DFT results

## ZrBrCl (R3m), sheet, N = 3 layers
r²SCAN+D3(BJ) results
remark: doubtful
ionization potential: 4.20 eV

## (11-20)-oriented LaAgSeTe surface (R-3m), 9.5 Å thick layer
HISS results
ionization potential: 5.33 eV

## (11-20)-oriented SrAlSiH surface (P3m1), 16.8 Å thick layer
LDA results
ionization potential: 4.21 eV

## (001)-oriented BaCrO4 surface (Cmcm), 11.9 Å thick layer
HSE06 results
ionization potential: 7.89 eV

## (110)-oriented Ba4PbAt4 surface (C2/m), 9.6 Å thick layer
WC results
ionization potential: 3.12 eV

## SrLaAgSe3 (P21/m), (100) surface, 22.9 Å film
r2SCAN results
ionization potential: 5.32 eV

## (11-20)-oriented wurtzite MgS surface, 6.0 Å thick layer
r²SCAN+D4 results
ionization potential: 6.41 eV

## K2MgH4 (I4/mmm), (001) surface, 20.1 Å film
r2SCAN results
ionization potential: 3.80 eV

## (010)-oriented Cd3Zn2S3Te2 surface (Cm), 6.3 Å thick layer
HISS results
ionization potential: 6.44 eV

## NiS2 (P21/c), sheet, 1 layer
HSE06 results
ionization potential: 6.25 eV

## Ga4AlN2P3, (11-20) film, with a thickness of about 7 Å, orientation given in the ordered crystal's own axes
PBEsol results
ionization potential: 5.44 eV

## (110)-oriented Al2GeS surface (I-42d), 3.9 Å thick layer
HSE06 results
ionization potential: 5.51 eV

## (110)-oriented Cd2ZnSSe2 surface (Cmc21), 18.6 Å thick layer
HSE06 results
ionization potential: 6.10 eV

## (100)-oriented InGa4PAs4 surface (Imm2), 8.1 Å thick layer
PBEsol results
ionization potential: 4.88 eV

## (11-20)-oriented AcCuTeO6 surface (P312), 5.2 Å thick layer
HSE06 results
ionization potential: 7.66 eV

## (010)-oriented BaTiO3 surface (C2/c), 10.8 Å thick layer
PBEsol results
ionization potential: 5.62 eV

## PtTeSe4, neutral missing selenium atom (next to 1 Pt and 2 Te) in a sheet, calculated in a cell of 36 atoms
SG4 results
ionization potential: 5.06 eV

## (100)-oriented CdSbP surface (C2), 8.8 Å thick layer
LDA results
ionization potential: 5.05 eV

## (100)-oriented YBiV2O8 surface (I-4m2), 7.2 Å thick layer
LDA+U results
ionization potential: 7.56 eV

## CdMn2Br6, Se substituting for Br in a sheet, 1 in 24
r2SCAN results
ionization potential: 6.15 eV

## (001)-oriented LiCaSb surface (Pnma), 4.1 Å thick layer
PBEsol results
ionization potential: 3.34 eV

## BiIn2Sb3Te9 (Cm), sheet, 2 layers
vdW-DF-C09 results
ionization potential: 4.96 eV

## Ba2InO3Br (P4/nmm), (100) surface, 8.5 Å film
N12-SX results
ionization potential: 5.50 eV

## Ga5P4Sb (I-4), (100) surface, 17.6 Å film
PBEsol results
ionization potential: 4.78 eV